Task: estimate the r2SCAN+SOC result for Sr7GeN6 (Pbcn).
Answer: r2SCAN gap with the coupling 1.63 eV